Calculated properties

Calculations on Si(OH)3–OSO2OH in an aqueous environment (initial state, bond at the dash not yet attacked) with B3LYP-D4/C-PCM yield a Si-O distance (bond to the leaving group) of 1.697 Å. Calculations on the third transition state in the aqueous cleavage of the Si-O bond of SiF2-O in the ring SiF2O(SiH2O)2 (a cluster model of strained SiO2) by acid hydrolysis with H3O⁺ (3 further explicit waters, etchant at 1 mol/L, associative path; at this point: Si-O breaks and H transfer) with B3LYP-D4/C-PCM yield a Si-O distance (bond to the leaving group) of 2.161 Å and a magnitude of the imaginary frequency of 106 cm-1. Calculations on the third transition state in the aqueous cleavage of the Si-O bond of SiF3-OAs(OH)2 (a cluster model of arsenic-doped oxide) by F⁻ (3 further explicit waters, etchant at 1 mol/L, associative path; at this point: 3 H transfers) with B3LYP-D4/C-PCM yield a Si-O distance (bond to the leaving group) of 1.819 Å and a magnitude of the imaginary frequency of 655 cm-1. Calculations on intermediate IM2 in the Si-O bond-breaking reaction of HF2⁻(aq) with the SiO2 model cluster Si(OSiH3)(OH)2-OSiH3 (3 further explicit waters, etchant at 1 mol/L, associative path; at this point: adduct) with B3LYP-D4/C-PCM yield a Si-O distance (bond to the leaving group) of 2.007 Å, a Si-F distance (new bond) of 1.686 Å and an angle between the new bond and the bond to the leaving group of 177 degrees. Calculations on gaseous Si(OSiH3) (name: (siloxo)silicon) with ωB97X-D3(BJ) yield a Si-O distance (center to ligand) of 1.642 Å. With ωB97X-D3(BJ), we obtain for the transition state of the gas-phase reaction H2O + SiH(NH2)3 → H2 + Si(OH)(NH2)3 (singlet path; second reactant: a molecular model of a hydride on nitride; surface modeled: silicon nitride) a Si-O distance (forming bond) of 1.90 Å and a Si-O Mayer bond order (forming bond) of 0.63. With B3LYP-D4/C-PCM, we obtain for the second transition state in the aqueous cleavage of the Si-O bond of Si(OH)3-OSi(OH)F2 (a cluster model of SiO2) by acid hydrolysis with H3O⁺ (3 further explicit waters, etchant at 1 mol/L, associative path; at this point: H transfer) a Si-O distance (bond to the leaving group) of 1.870 Å and a magnitude of the imaginary frequency of 398 cm-1. With B3LYP-D4/C-PCM, we obtain for the second transition state in the aqueous cleavage of the Si-O bond of Si(OH)2F-OSi(OH)3 (a cluster model of SiO2) by water (helped by acetic acid) (3 further explicit waters, etchant at 1 mol/L, associative path; at this point: 2 H transfers) a Si-O distance (bond to the leaving group) of 1.837 Å and a magnitude of the imaginary frequency of 475 cm-1.